Computed values

ZrSi/Ge (111) contact by DFT-r2SCAN → γ_int 0.26 J/m2
tetragonal TiAl3 (001)/tetragonal GeO2 (100) junction by r2SCAN+rVV10 (remark: this method failed a lab check: work of separation) → work of separation per unit area 3.44 J/m2
amorphous Lu0.7Mg0.3O1.35/4H-SiC stack by r2SCAN with hybrid band edges (remark: a learned potential made the glass; this method failed a lab check: barrier for electrons) → ΔEc (barrier for electrons) -0.01 eV
tetragonal CuInSe2 (101)/tetragonal AgAlSe2 (101) junction by r2SCAN+rVV10 → work of separation per unit interface area 1.12 J/m2, closest atomic contact across the interface 2.40 Å, interfacial dipole step Δ_dip -0.06 eV
junction between KNb0.75Ta0.25O3 and PbTiO3 (substrate: KNb0.75Ta0.25O3(001)) by a dielectric-dependent hybrid+SOC → valence band offset (KNb0.75Ta0.25O3 relative to PbTiO3) -1.054 eV, calculated band gap of KNb0.75Ta0.25O3 3.019 eV, calculated band gap of PbTiO3 2.360 eV
VS2/monolayer WSe2 contact by r2SCAN+rVV10 → unrelaxed work of separation W_sep 0.325 J/m2, interfacial separation d_int 3.326 Å, WF of the contact 5.677 eV, E_vac(with sheet) − E_vac(without sheet) -0.439 eV
Ru (10-10)/monolayer HfS2 contact by r2SCAN+rVV10 → unrelaxed work of separation W_sep 2.058 J/m2, interfacial separation d_int 1.683 Å, WF of the contact 4.860 eV, E_vac(with sheet) − E_vac(without sheet) 0.261 eV
Co(0001) on YSi(111) (CrB structure) by r2SCAN+rVV10 → equilibrium interface separation deq 1.91 Å